Calculated properties

AlIn₂ScN₄ (Pmm2, orthorhombic) by RPA@r2SCAN -> energy of formation -0.7 eV/atom
PbLiF₃ (R3m, rhombohedral) by DFT-LDA -> energy of formation -2.7 eV/atom
MgCdZn2O4 (I-4m2) by r2SCAN meta-GGA -> energy of formation -1.8 eV/atom
BaHOBr (P6₃mc, hexagonal) by r2SCAN meta-GGA -> energy of formation -2.2 eV/atom
HgZn₃S₃Se (Pm, monoclinic) by DFT (PBEsol) -> energy of formation -0.6 eV/atom
ZrCoBi (F-43m) by r2SCAN meta-GGA -> energy of formation -0.4 eV/atom
ZnMg₂SeTe₂ (I4̄m2, tetragonal) by HSE06 hybrid DFT -> energy of formation -1.0 eV/atom
ZnRu₄La₂Si₃ (P4̄m2, tetragonal) by HSE06 hybrid DFT (remark: doubtful: it includes the strain energy of another functional's geometry) -> energy of formation -0.7 eV/atom
PdIrO₄ (Cmmm, orthorhombic) by SevenNet-0 (machine-learned potential) -> energy of formation -0.6 eV/atom
ordered Hf₀.₅Zr₀.₅O₂ (I4₁/a, tetragonal) by DFT-LDA -> energy of formation -3.9 eV/atom
FeSr₂O₂F₂ (I4/mmm, tetragonal) by r2SCAN-L (remark: doubtful: it includes the strain energy of another functional's geometry) -> energy of formation -2.9 eV/atom
AuLu₂LiO₂Te₂ (P4̄m2, tetragonal) by r2SCAN meta-GGA -> energy of formation -2.1 eV/atom
SnGa₂CdAs₄ (I4̄2m, tetragonal) by r2SCAN meta-GGA -> energy of formation -0.3 eV/atom
PtScP (P6̄m2, hexagonal) by RPA@r2SCAN -> energy of formation -1.2 eV/atom
In₂GaAlZn₄Ba₂ (Amm2, orthorhombic) by r2SCAN meta-GGA -> energy of formation -0.3 eV/atom
In₄Ca₂SO₇ (R3m, rhombohedral) by r2SCAN+D3(BJ)-ATM -> energy of formation -2.1 eV/atom
Ga₃AuPt₂Mg₃ (P6̄2m, hexagonal) by HSE06 hybrid DFT -> energy of formation -0.6 eV/atom
YCaS₂ (P4/mmm, tetragonal) by r2SCAN meta-GGA -> energy of formation -2.4 eV/atom
KLiIn2Se4 (I-4) by DFT (PBEsol) -> energy of formation -0.8 eV/atom
Ga₂ZnAgBa (I4̄m2, tetragonal) by DFT-LDA -> energy of formation -0.3 eV/atom
GaZn₂Au₆Hf₃ (Immm, orthorhombic) by vdW-DF-cx (remark: doubtful: it includes the strain energy of another functional's geometry) -> energy of formation -0.5 eV/atom
Cu₃Ir₂Mo₃ (Amm2, orthorhombic) by r2SCAN-L (remark: doubtful: it includes the strain energy of another functional's geometry) -> energy of formation 0.1 eV/atom
CoGeSi (P2₁/m, monoclinic) by HSE06 hybrid DFT (remark: doubtful: it includes the strain energy of another functional's geometry) -> energy of formation 0.0 eV/atom
SnAl₂Mn₃ (P3̄m1, trigonal) by DFT (PBEsol) -> energy of formation 0.0 eV/atom